amorphous In-Zn oxide (In:Zn = 1:3), O atom (bonded to 1 In and 3 Zn at 1.92 to 2.33 Å), defect-free, quenched sample 3
functional: HSE06 on r2SCAN geometries
remark: such values missed their lab check; a learned potential made the glass
quadrupole coupling C_Q of ¹⁷O: 1.93 MHz

gas-phase dissociative electron attachment e⁻ + SiMe(OEt)3 → Si(OEt)3⁻ + CH3
functional: r2SCAN-D4//ωB97X-D3(BJ)
remark: not checked against measurements
thermochemical threshold energy at 0 K: 2.52 eV

low-density amorphous structure of InGaZnO4 at 5.53 grams per cubic centimetre, O atom (of a hydroxyl; neighbours Zn at 1.96 Å (which has 5 O), In at 2.14 Å (5 O); H at 0.987 Å; 0.99 Å from the defect) at interstitial H (charge -1; as a hydroxyl; nearest metals Zn at 2.3 Å, In at 2.6 Å, Zn at 2.9 Å, In at 2.9 Å and Ga at 2.9 Å)
functional: HSE06 ΔSCF on r2SCAN geometries
remark: a learned potential made the glass; metals trap two of the electrons, and in HSE06 such forms are almost never as stable as charge +1; without the cell's charged background, about 0.2 eV higher per unit of positive charge
core-level O 1s binding-energy shift (relative to its element's mean in the defect-free film): 0.67 eV

gaseous AlMe2(OSiMe3), name: dimethyl(trimethylsiloxo)aluminium
functional: binary-encounter-Bethe (BEB) theory on Hartree-Fock orbitals with an ωB97M-V threshold
remark: not checked against measurements
total electron-impact ionization cross section at 70 eV: 21.7 Å²
total electron-impact ionization cross section at 100 eV: 21.0 Å²
total electron-impact ionization cross section at 200 eV: 16.5 Å²
total electron-impact ionization cross section at 500 eV: 9.59 Å²
total electron-impact ionization cross section at 1000 eV: 5.79 Å²